First-principles data

diffusion of Si toward the bulk at the stepped Mo(321) surface, 1.8 Si atoms/nm² coverage, out of the favoured surface site into the favoured site 2.15 to 4.3 Å below the surface
functional: r2SCAN+rVV10 + harmonic transition-state theory on rescaled rev-vdW-DF2 geometries and vibrations
remark: not checked against measurements; a whole plane shifted sideways, so it may depend on the slab's size; a lower route may have been missed; the saddle leads to a state with a displaced host atom
log10 of the rate constant in s⁻¹ (200 °C): -64.6
log10 of the rate constant in s⁻¹ (300 °C): -51.2
log10 of the rate constant in s⁻¹ (400 °C): -41.8

outward migration of hydrogen at Rh(100), Γ_H = 10.4 nm⁻² (6 atoms per cell), only the most weakly bound adatom moves, most stable site 2.15–4.3 Å deep → most stable site 0–2.15 Å deep, over-the-barrier only (no tunneling)
functional: RPBE + harmonic transition-state theory on rescaled rev-vdW-DF2 geometries and vibrations
remark: not checked against measurements; the saddle leads to a state with another adatom moved
log10 of the rate constant in s⁻¹ (200 °C): 7.5
log10 of the rate constant in s⁻¹ (300 °C): 8.4
log10 of the rate constant in s⁻¹ (400 °C): 9.0

N penetration into TiSi(210) (Si/Ti termination), axes b < c < a, the most weakly bound atom of an adsorbed layer of 10.3 N atoms/nm² (10 per cell), with the others left on the surface, from its most stable site up to 2.15 Å deep to that 2.15 to 4.3 Å deep
functional: RPBE + harmonic transition-state theory on rescaled rev-vdW-DF2 geometries and vibrations
remark: not checked against measurements; the layer reconstructs the surface, and other reconstructions may be lower
log10 of the rate constant in s⁻¹ (200 °C): -6.4
log10 of the rate constant in s⁻¹ (300 °C): -3.0
log10 of the rate constant in s⁻¹ (400 °C): -0.6

outward diffusion of F at the Si/Ti-terminated Ti5Si3(0001) surface, 2.1 F atoms/nm², from its most stable site up to 2.15 Å deep to that on the surface
functional: BEEF-vdW + harmonic transition-state theory on rescaled rev-vdW-DF2 geometries and vibrations
remark: not checked against measurements; not fully relaxed
log10 of the rate constant in s⁻¹ (200 °C): 7.3
log10 of the rate constant in s⁻¹ (300 °C): 8.2
log10 of the rate constant in s⁻¹ (400 °C): 8.8

InGaZnO4 (amorphous), reaction Ga-O + NH3 → Ga-NH2 + H-O of one molecule with one Ga-O bond, at one typical 1.84 Å bond of the attacked GaO4 unit, leaving O shared by 2 Ga and 1 Zn, its other bonds at 118° and 122° to this one
functional: transition-state theory on r2SCAN+rVV10
remark: not checked against measurements; a learned potential made the glass; other bonds change too; may be several orders of magnitude too high; the search is unsure in glasses with a metal; includes the molecule's move from another atom, where it may react more easily; rough, as the saddle's unstable mode wasn't resolved; the attacked bond doesn't fully break; no tunnelling or back reaction
log10 of the rate constant in s⁻¹ (once the molecule is beside the bond, 25 °C): -15.9

H migration toward the surface in the Al-terminated γ-TiAl(110) slab, indices of the four-atom cell, 1.5 H atoms/nm², from its most stable site 2.15 to 5 Å deep to that up to 2.15 Å deep, no tunneling
functional: r2SCAN+rVV10 + harmonic transition-state theory on rescaled rev-vdW-DF2 geometries and vibrations
remark: not checked against measurements; the slab may have a lower magnetic state
log10 of the rate constant in s⁻¹ (200 °C): 5.7
log10 of the rate constant in s⁻¹ (300 °C): 7.0
log10 of the rate constant in s⁻¹ (400 °C): 7.8

S migration (outward) at NiSi2(111) (Si termination), from the preferred subsurface site in the top 2.58 Å to the preferred adsorption site, at 2.0 S atoms per nm²
functional: r2SCAN+rVV10 + harmonic transition-state theory on rescaled rev-vdW-DF2 geometries and vibrations
remark: not checked against measurements; a host atom moved far off its site; metastable, as a structure with a displaced host atom lies lower; the saddle leads to a state with a displaced host atom
log10 of the rate constant in s⁻¹ (200 °C): 11.9
log10 of the rate constant in s⁻¹ (300 °C): 12.1
log10 of the rate constant in s⁻¹ (400 °C): 12.3

F migration (outward) at ZrSi2(021) (Si termination), with c < a < b, 4.9 fluorine atoms per square nanometre adsorbed (3 per cell), the most weakly bound one diffusing from its most stable site between 2.58 and 5.16 Å deep to its most stable site up to 2.58 Å deep, the others staying on the surface
functional: BEEF-vdW + harmonic transition-state theory on rescaled rev-vdW-DF2 geometries and vibrations
remark: not checked against measurements; the saddle leads to a state with another adatom moved
log10 of the rate constant in s⁻¹ (200 °C): 8.2
log10 of the rate constant in s⁻¹ (300 °C): 9.0
log10 of the rate constant in s⁻¹ (400 °C): 9.6

inward diffusion of O at the Ru(0001) surface, the most weakly bound atom of an adsorbed layer of 10.5 O atoms/nm² (6 per cell), with the others left on the surface, from its most stable site on the surface to that up to 2.15 Å deep
functional: r2SCAN+rVV10 + harmonic transition-state theory on rescaled rev-vdW-DF2 geometries and vibrations
remark: not checked against measurements
log10 of the rate constant in s⁻¹ (200 °C): -28.4
log10 of the rate constant in s⁻¹ (300 °C): -21.2
log10 of the rate constant in s⁻¹ (400 °C): -16.1